DFT results

When Cu2KClF5 (#9) is calculated with r²SCAN, the theoretical density is 3.41 g/cc, the ΔE vs. competing phases is 59 meV atom⁻¹ and the cohesive energy of the solid is 3.48 eV/atom.